DFT results

According to r²SCAN, a CSi6V10(10-11) slab in P-31m, #162 (top layer V, then VSi) has a tensile surface stress averaged over directions of 0.4 N/m.

At the r²SCAN level, a Cr2CuO6(01-1) slab in P-1, #2 (top layer O, then Cr) shows a tensile surface stress averaged over directions of 0.6 N/m.

At the r²SCAN level, the (110) surface of L12 FePd3 in Pm-3m (ending in half a plane of FePd over 2 Pd) shows a tensile surface stress averaged over directions of 2.0 N/m.

According to r2SCAN+U, a MnO6Si2Zn(010) slab in C2/c, #15 (top layer Zn (out of ZnO2), then 2 O (out of ZnO2) and Mn) has a tensile surface stress averaged over directions of 1.4 N/m.

At the r²SCAN level, a Heusler Co2FeGe(110) slab in Fm-3m, #225 (top layer Co2FeGe, then Co2FeGe) shows a tensile surface stress averaged over directions of 3.6 N/m.

At the r²SCAN level, a BaCuS3Sc(100) slab in Cmcm, #63 (top layer BaCuS3Sc, then BaCuS3Sc) shows a tensile surface stress averaged over directions of 0.5 N/m.

According to r2SCAN+rVV10, the (001) surface of BiIn3Te2 in I4/mmm (ending in Te over In) has a tensile surface stress averaged over directions of 1.2 N/m.

According to r2SCAN+rVV10, a C4H6DyFO6(001) slab in C2/m, #12 (top layer half a plane of F, then 2 H) (remark: 4f levels left out) has a tensile surface stress averaged over directions of 0.5 N/m.

At the r2SCAN+rVV10 level, an Ag2CdGeSe2Te2(100) slab in C2, #5 (top layer half a plane of Ag, then Te) shows a tensile surface stress averaged over directions of 0.3 N/m.

According to r²SCAN, a Co2Ga2Ge(10-10) slab in P-3m1, #164 (top layer half a plane of Ge, then CoGa) has a tensile surface stress averaged over directions of 1.6 N/m.

At the r²SCAN level, a Ga2Mg4Sr(131) slab in Cmmm, #65 (top layer Ga, then 2 Mg) shows a tensile surface stress averaged over directions of 0.5 N/m.

According to r²SCAN, a GaMgN(110) slab in P4/nmm, #129 (top layer GaMgN, then GaMgN) has a tensile surface stress averaged over directions of 2.9 N/m.

According to r²SCAN, the (101) surface of Ti2V3C4 in C2/m (ending in V over Ti2VC4) has a tensile surface stress averaged over directions of 3.6 N/m.

According to r²SCAN, an antiperovskite Fe3NPt(111) slab (top layer half a plane of N, then Fe3Pt) has a tensile surface stress averaged over directions of 2.3 N/m.

At the r2SCAN+U level, the (010) surface of FeVO4 in Cmcm (ending in half a plane of Fe over 2 O) shows a tensile surface stress averaged over directions of -2.3 N/m.

At the r²SCAN level, an O6ScSnTa(100) slab in P42nm, #102 (top layer 3 O, then ScSnTa) shows a tensile surface stress averaged over directions of 0.6 N/m.